DFT results

When Fe$_{Ga}$–N$_{i}$ in wurtzite gallium nitride (P6$_{3}$mc) (charge -1, spin 3/2, about Cs symmetry, nucleus: Ga with 4 N at 1.86 to 1.94 Å, 3.35 Å from the atom with the most spin, mean of 2 alike) is calculated with HSE06 (remark: the isotropic part lacks core polarization), the isotropic ⁶⁹Ga hyperfine coupling a is 17.6 MHz and the axial ⁶⁹Ga hyperfine coupling b (A∥ = a + 2b) is 1.13 MHz.

When Ca on Ga's site next to a vacancy of Ga in beta-Ga2O3 (C2/m) (charge -1, spin 1/2, on the Ga site with 4 O at a mean 1.84 Å and the Ga site with 6 O at a mean 2.00 Å, about C1 symmetry, nucleus: Ga with 4 O at 1.80 to 1.97 Å, 2.71 Å from the atom with the most spin) is calculated with PBEsol on HSE06 geometries (remark: the isotropic part lacks core polarization), the isotropic ⁶⁹Ga hyperfine coupling a is -46.6 MHz and the axial ⁶⁹Ga hyperfine coupling b (A∥ = a + 2b) is -1.75 MHz.